First-principles data

According to DFT-PBEsol, HInO2 [Pmn21] (-1.5% uniaxial strain along [001]) has a strain energy per atom of 1.320 meV atom⁻¹ and a uniaxial stress σ (positive in tension) of -2.637 GPa. At the SevenNet-l3i5+D3(BJ) (machine-learned potential) level, YIn3N4 [C2/m] shows a volume per atom of 13.2 Å³/atom. According to DFT-r2SCAN, ZrCo6Ge6 [P6/mmm] (+1.6% (11-20) biaxial strain) has a calculated band gap of 0.00 eV. At the r²SCAN+D3(BJ) level, NbWMo2S8 [Imm2] ((010) in-plane biaxial strain of +1%, no out-of-plane cell relaxation) shows a mean nearest-neighbour distance of 2.416 Å, a shortest S nearest-neighbour distance of 2.404 Å and a maximum distance from S to its first-shell neighbors of 2.467 Å. At the DFT-PBE level, TiSiO4 [F-43m] shows a lowest q = 0 optical phonon frequency ν_opt (minus sign if imaginary) of 21.50 cm-1, a direction-averaged optical dielectric constant of 2.600, a long-wavelength refractive index n_∞ averaged over polarisation directions of 1.612 and a birefringence (n_e − n_o) of 0.000. According to DFT-PBEsol, NiW [Pmm2] (-1.5% (001) biaxial strain) has a maximum distance from Ni to its first-shell neighbors of 3.073 Å and a strain component in the direction normal to (001) of 1.684 %. According to PBE+D3(BJ), BiSb3Se4Te2 [R3m] (remark: doubtful: the gap is so narrow that the bands may be inverted) has a directional harmonic mean hole mass ⟨1/m_h*⟩⁻¹ of 0.143 m_0. At the DFT-r2SCAN level, PbHgSSe [P4/mmm] shows a volume per atom of 25.2 Å³/atom.